Simulation summary

one N atom on free-standing graphene with a six-atom hole (one ring) whose 6 rim atoms are replaced by O
functional: r2SCAN+rVV10
remark: bonds of the sheet break open; only between two bound sites, not for getting free; leaving the opening costs more
zero-point correction to the barrier to pass through the sheet from where it lands: -0.02 eV

hexagonal ZnO (P63mc) with As substituting for 2.78% of the Zn atoms (1.2×10²¹ cm⁻³), periodic neutral dopants, r2SCAN lattice of the undoped material, dopant site symmetry m, SOC not included
functional: HSE06 on r2SCAN geometries
remark: not checked against measurements; another form is close in energy, and other methods may prefer it; one dopant per cell can't show mixed charge states
number of free electrons per dopant: 1

CH3CH(CH3)NC(CH2)NC(CH2)CH3 on Al/Cu-terminated η2-CuAl(001) (axis setting b < c < a)
functional: rev-vdW-DF2
net Bader charge on the adsorbate: -1.69 e
work function change on adsorption (one adsorbate per 1.48 nm²): -0.43 eV
highest harmonic wavenumber of the adsorbate: 3171 cm-1

alpha-quartz SiO2 (P3221), Mg on Si's site next to S on O's site, charge +1, spin 1/2, about C1 symmetry, nucleus: Mg with 4 O at 1.84 to 2.16 Å, part of the defect, 3.45 Å from the atom with the most spin
functional: HSE06
remark: this charge is never the stable one
quadrupole coupling eQVzz/h of ²⁵Mg: 21.1 MHz
field-gradient asymmetry η: 0.63
net spin on the atom (in its Voronoi cell): -0.001 electrons